Computed values

O3-KCrS2, -3.6% biaxial strain in the (0001) plane
functional: r2SCAN
computed bandgap: 1.73 eV

BaSnZr2O6 (Pmm2), -0.5% biaxial strain in the (001) plane
functional: PBEsol
remark: doubtful
directional harmonic mean hole mass ⟨1/mh*⟩⁻¹: 2.339 m₀

SrCaFe2O4 (I4/mmm)
functional: SevenNet-0 (machine-learned potential)
remark: without LO-TO splitting
highest Γ-point phonon frequency: 435 1/cm

NbZrSi2O8 (P-4m2, tetragonal)
functional: optB88-vdW
computed bandgap: 0.00 eV

gadolinium manganese phosphide (GdMn4P12) (Im-3, cubic)
functional: PBE+U
magnetic moment: 0.13 Bohr magnetons per atom

K2SrH2I2 (P4/mmm, tetragonal), at 4 GPa
functional: PET-OMAD-S+D3(BJ) (machine-learned potential)
average volume per atom: 27.1 A^3/atom

antiperovskite Cr3GaN (Pm-3m, cubic), -3.6% biaxial strain in the (001) plane, other dimensions held
functional: SevenNet-0 (machine-learned potential)
softest optical mode frequency at q = 0 (negative if unstable): -56.09 1/cm

In3N2P (P3m1, trigonal)
functional: PBEsol
density of states within about 0.4 eV of the Fermi energy: 0.100 states/eV per atom

Zn2As2O7 (C2/m), +2% biaxial strain in the (010) plane
functional: PBEsol
CBM effective mass: 0.27 m₀

TaNbV3Mn intermetallic (R3m, rhombohedral), +2% biaxial strain in the (0001) plane
functional: PBE
average volume per atom: 15.0 A^3/atom

wurtzite GaAs (P63mc)
functional: RPBE
softest optical mode frequency at q = 0 (negative if unstable): 55.26 1/cm

Sc2O2Te (I4/mmm)
functional: vdW-DF-cx
remark: doubtful: the gap is so narrow that the bands may be crossed or inverted
computed lowest direct bandgap: 1.719 eV